- Mg9B2N8 [P63/mmc]: r²SCANh volume per atom 12.3 Å³ per atom
- GeI2Br [C2/m]: r²SCAN+D4 theoretical density 4.07 g/cc, signed distance to the hull of all other phases (positive above) 6 meV per atom
- TiBe2Si2 [I4/mmm]: GGA-PBE E_form -0.04 eV atom⁻¹
- CsTlO2 [C2/c]: r²SCAN magnetization M 0.00 μB per atom